Computed values

Ta(NtBu)(NEt2)3 adsorbed on a free monolayer of MoS2, with one top S in 16 missing, associative (non-dissociative) adsorption at 0.72 nm⁻² / r2SCAN+rVV10 (remark: the gap nearly closes, so it's sensitive to the cell and method) / deformation energy of the surface: 0.00 eV / adsorbate strain energy (distortion/interaction analysis): 0.03 eV / E_int between the deformed adsorbate and surface: -1.07 eV / nonlocal dispersion contribution to the adsorption energy: -0.89 eV
NH3 on the clean SrO-terminated tetragonal SrTiO3(001) surface, associative (non-dissociative) adsorption at 0.83 nm⁻² / r2SCAN+rVV10 (remark: the real surface's reconstruction is left out) / deformation energy of the surface: 0.05 eV / adsorbate strain energy (distortion/interaction analysis): 0.05 eV / E_int between the deformed adsorbate and surface: -0.84 eV / nonlocal dispersion contribution to the adsorption energy: -0.12 eV / ΔZPVE upon adsorption: 0.09 eV / harmonic wavenumber of the highest-frequency adsorbate mode: 3600 1/cm
GaEt3 adsorbed on β-Si3N4(0001) with 6.0 F and 6.0 NH per nm², associative (non-dissociative) adsorption at 0.67 nm⁻² / r2SCAN+rVV10 / deformation energy of the surface: 0.02 eV / adsorbate strain energy (distortion/interaction analysis): 0.04 eV / E_int between the deformed adsorbate and surface: -0.83 eV / nonlocal dispersion contribution to the adsorption energy: -0.49 eV
TaCl5 on Si(100)-(2×1) with each dimer atom capped by a single H, associative (non-dissociative) adsorption at 0.85 nm⁻² / r2SCAN+rVV10 / deformation energy of the surface: 0.08 eV / adsorbate strain energy (distortion/interaction analysis): 0.19 eV / E_int between the deformed adsorbate and surface: -1.02 eV / nonlocal dispersion contribution to the adsorption energy: -0.44 eV / ΔZPVE upon adsorption: 0.01 eV / harmonic wavenumber of the highest-frequency adsorbate mode: 405 1/cm
trisilylamine adsorbed on chlorinated monoclinic HfO2(-111), with 2.3 terminal Cl and 6.9 bridging Cl per nm², associative (non-dissociative) adsorption at 0.76 nm⁻² / r2SCAN+rVV10 / deformation energy of the surface: 0.00 eV / adsorbate strain energy (distortion/interaction analysis): 0.01 eV / E_int between the deformed adsorbate and surface: -0.45 eV / nonlocal dispersion contribution to the adsorption energy: -0.33 eV
TiF4 adsorbed on bare Ir(111), coverage 0.98 per nm², intact / r2SCAN+rVV10 / deformation energy of the surface: 0.11 eV / adsorbate strain energy (distortion/interaction analysis): 3.26 eV / E_int between the deformed adsorbate and surface: -3.96 eV / nonlocal dispersion contribution to the adsorption energy: -0.45 eV / ΔZPVE upon adsorption: 0.01 eV / harmonic wavenumber of the highest-frequency adsorbate mode: 712 1/cm
EtOH adsorbed on bare monoclinic WO3(001), associative (non-dissociative) adsorption at 0.92 nm⁻² / r2SCAN+rVV10 / deformation energy of the surface: 0.27 eV / adsorbate strain energy (distortion/interaction analysis): 0.07 eV / E_int between the deformed adsorbate and surface: -1.80 eV / nonlocal dispersion contribution to the adsorption energy: -0.34 eV
WCl6 adsorbed on hydroxylated m-ZrO2(-111), 4.5 bridging OH nm⁻², associative (non-dissociative) adsorption at 0.75 nm⁻² / r2SCAN+rVV10 (remark: at best metastable, as a reacted form is lower in r2SCAN+rVV10; a bond of the surface opens) / deformation energy of the surface: 4.73 eV / adsorbate strain energy (distortion/interaction analysis): 4.33 eV / E_int between the deformed adsorbate and surface: -10.61 eV / nonlocal dispersion contribution to the adsorption energy: -0.64 eV
atomic O adsorbed on bare TiC(100), coverage 0.82 per nm² / r2SCAN+rVV10 / deformation energy of the surface: 0.34 eV / E_int between the deformed adsorbate and surface: -5.68 eV / nonlocal dispersion contribution to the adsorption energy: -0.09 eV / ΔZPVE upon adsorption: 0.09 eV / harmonic wavenumber of the highest-frequency adsorbate mode: 1077 1/cm
CF3COOH/a-Al2O3 with 7.2 surface OH groups per nm², associative (non-dissociative) adsorption at 0.90 nm⁻² / r2SCAN+rVV10 (remark: one small patch, and a learned potential made the glass; the surface is metastable, as it has a lower form; at best metastable, as a reacted form is lower in r2SCAN+rVV10) / deformation energy of the surface: 0.48 eV / adsorbate strain energy (distortion/interaction analysis): 0.55 eV / E_int between the deformed adsorbate and surface: -2.43 eV / nonlocal dispersion contribution to the adsorption energy: -0.36 eV
HfCl4 adsorbed on bare In0.5Ga0.5As(110), coverage 0.69 per nm², intact / r2SCAN+rVV10 (remark: the alloy is an ordered stand-in) / deformation energy of the surface: 0.49 eV / adsorbate strain energy (distortion/interaction analysis): 2.02 eV / E_int between the deformed adsorbate and surface: -3.76 eV / nonlocal dispersion contribution to the adsorption energy: -0.46 eV / ΔZPVE upon adsorption: 0.01 eV / harmonic wavenumber of the highest-frequency adsorbate mode: 376 1/cm
SiH2(NHtBu)2 adsorbed on bare α-quartz SiO2(0001), closed by siloxane bridges, associative (non-dissociative) adsorption at 0.70 nm⁻² / r2SCAN+rVV10 / deformation energy of the surface: 0.00 eV / adsorbate strain energy (distortion/interaction analysis): 0.03 eV / E_int between the deformed adsorbate and surface: -0.59 eV / nonlocal dispersion contribution to the adsorption energy: -0.45 eV
SiHMe3 adsorbed on bare MgO(100), associative (non-dissociative) adsorption at 0.71 nm⁻² / r2SCAN+rVV10 / deformation energy of the surface: 0.01 eV / adsorbate strain energy (distortion/interaction analysis): 0.04 eV / E_int between the deformed adsorbate and surface: -0.53 eV / nonlocal dispersion contribution to the adsorption energy: -0.27 eV
(2,4-dimethylpentadienyl)(ethylcyclopentadienyl)ruthenium adsorbed on bare Ru(0001), coverage 0.99 per nm², intact / r2SCAN+rVV10 (remark: partly dissociated, with a bond stretched by over 18%) / deformation energy of the surface: 0.44 eV / adsorbate strain energy (distortion/interaction analysis): 7.56 eV / E_int between the deformed adsorbate and surface: -10.77 eV / nonlocal dispersion contribution to the adsorption energy: -1.60 eV
aniline adsorbed on a free monolayer of h-BN, associative (non-dissociative) adsorption at 0.74 nm⁻² / r2SCAN+rVV10 / deformation energy of the surface: 0.01 eV / adsorbate strain energy (distortion/interaction analysis): 0.00 eV / E_int between the deformed adsorbate and surface: -0.58 eV / nonlocal dispersion contribution to the adsorption energy: -0.34 eV
dicobalt hexacarbonyl tert-butylacetylene adsorbed on TiN(111), with a full layer of O in the places of the next N, and H on one O in three, associative (non-dissociative) adsorption at 0.62 nm⁻² / r2SCAN+rVV10 (remark: an idealized termination) / deformation energy of the surface: 0.02 eV / adsorbate strain energy (distortion/interaction analysis): 0.09 eV / E_int between the deformed adsorbate and surface: -1.24 eV / nonlocal dispersion contribution to the adsorption energy: -0.77 eV
SiH3(NiPr2)/anatase TiO2(101) adsorption system with a bare substrate, associative (non-dissociative) adsorption at 0.86 nm⁻² / r2SCAN+rVV10 / deformation energy of the surface: 0.05 eV / adsorbate strain energy (distortion/interaction analysis): 0.04 eV / E_int between the deformed adsorbate and surface: -0.97 eV / nonlocal dispersion contribution to the adsorption energy: -0.45 eV
acetone adsorbed on bare RuAl(110), associative (non-dissociative) adsorption at 1.00 nm⁻² / r2SCAN+rVV10 / deformation energy of the surface: 0.15 eV / adsorbate strain energy (distortion/interaction analysis): 1.93 eV / E_int between the deformed adsorbate and surface: -3.56 eV / nonlocal dispersion contribution to the adsorption energy: -0.42 eV
SiH2Cl2 on Si0.5Ge0.5(100)-(2×1):Cl, one Cl on every dimer atom, associative (non-dissociative) adsorption at 0.82 nm⁻² / r2SCAN+rVV10 (remark: one random arrangement of the alloy) / deformation energy of the surface: 0.01 eV / adsorbate strain energy (distortion/interaction analysis): 0.00 eV / E_int between the deformed adsorbate and surface: -0.25 eV / nonlocal dispersion contribution to the adsorption energy: -0.19 eV / ΔZPVE upon adsorption: 0.02 eV / harmonic wavenumber of the highest-frequency adsorbate mode: 2297 1/cm
AlCl3 adsorbed on GaN(10-10), with one NH2 on each top Ga and one H on each top N, coverage 1.01 per nm², intact / r2SCAN+rVV10 / deformation energy of the surface: 1.37 eV / adsorbate strain energy (distortion/interaction analysis): 2.09 eV / E_int between the deformed adsorbate and surface: -6.29 eV / nonlocal dispersion contribution to the adsorption energy: -0.43 eV / ΔZPVE upon adsorption: 0.04 eV / harmonic wavenumber of the highest-frequency adsorbate mode: 668 1/cm
Hf(NEtMe)4 adsorbed on bare Ge(100), with buckled dimers (p(2×2)), associative (non-dissociative) adsorption at 0.39 nm⁻² / r2SCAN+rVV10 / deformation energy of the surface: 0.66 eV / adsorbate strain energy (distortion/interaction analysis): 2.62 eV / E_int between the deformed adsorbate and surface: -5.99 eV / nonlocal dispersion contribution to the adsorption energy: -1.00 eV
ZrCp(NMe2)3 adsorbed on a free sheet of graphene, coverage 0.77 per nm², intact / r2SCAN+rVV10 / deformation energy of the surface: 0.00 eV / adsorbate strain energy (distortion/interaction analysis): 0.08 eV / E_int between the deformed adsorbate and surface: -0.77 eV / nonlocal dispersion contribution to the adsorption energy: -0.56 eV
MoCl5 on clean Co(0001), associative (non-dissociative) adsorption at 1.19 nm⁻² / r2SCAN+rVV10 (remark: at best metastable, as a reacted form is lower in r2SCAN+rVV10) / deformation energy of the surface: 0.21 eV / adsorbate strain energy (distortion/interaction analysis): 2.54 eV / E_int between the deformed adsorbate and surface: -7.46 eV / nonlocal dispersion contribution to the adsorption energy: -0.91 eV / ΔZPVE upon adsorption: -0.01 eV / harmonic wavenumber of the highest-frequency adsorbate mode: 362 1/cm
Al(OMe)3 adsorbed on bare Cu(111), associative (non-dissociative) adsorption at 1.14 nm⁻² / r2SCAN+rVV10 / deformation energy of the surface: 0.11 eV / adsorbate strain energy (distortion/interaction analysis): 1.12 eV / E_int between the deformed adsorbate and surface: -3.02 eV / nonlocal dispersion contribution to the adsorption energy: -0.60 eV
MeCHO adsorbed on bare Cu2O(111), coverage 0.81 per nm², intact / r2SCAN+rVV10 (remark: distant slab atoms move, so it may depend on the cell's size; the surface is metastable, as it has a lower form) / deformation energy of the surface: 0.34 eV / adsorbate strain energy (distortion/interaction analysis): 0.06 eV / E_int between the deformed adsorbate and surface: -1.59 eV / nonlocal dispersion contribution to the adsorption energy: -0.18 eV
PH3 on 1 ML OH-capped 4H-SiC(0001) (one OH atop each top Si), associative (non-dissociative) adsorption at 1.02 nm⁻² / r2SCAN+rVV10 (remark: an idealized termination) / deformation energy of the surface: 0.02 eV / adsorbate strain energy (distortion/interaction analysis): 0.00 eV / E_int between the deformed adsorbate and surface: -0.22 eV / nonlocal dispersion contribution to the adsorption energy: -0.12 eV / ΔZPVE upon adsorption: 0.04 eV / harmonic wavenumber of the highest-frequency adsorbate mode: 2406 1/cm
HCl adsorbed on GaAs(100)-(2×2), ending in As dimers with one H each, coverage 0.78 per nm², intact / r2SCAN+rVV10 / deformation energy of the surface: 0.01 eV / adsorbate strain energy (distortion/interaction analysis): 0.01 eV / E_int between the deformed adsorbate and surface: -0.35 eV / nonlocal dispersion contribution to the adsorption energy: -0.13 eV / ΔZPVE upon adsorption: 0.03 eV / harmonic wavenumber of the highest-frequency adsorbate mode: 2501 1/cm
CoCp2 adsorbed on bare Mo(110), associative (non-dissociative) adsorption at 0.89 nm⁻² / r2SCAN+rVV10 (remark: partly dissociated, with a bond stretched by over 18%) / deformation energy of the surface: 0.65 eV / adsorbate strain energy (distortion/interaction analysis): 5.91 eV / E_int between the deformed adsorbate and surface: -10.05 eV / nonlocal dispersion contribution to the adsorption energy: -1.08 eV
Me2NSiH3 on a clean W(110) surface, associative (non-dissociative) adsorption at 0.88 nm⁻² / r2SCAN+rVV10 / deformation energy of the surface: 0.21 eV / adsorbate strain energy (distortion/interaction analysis): 2.23 eV / E_int between the deformed adsorbate and surface: -6.18 eV / nonlocal dispersion contribution to the adsorption energy: -0.59 eV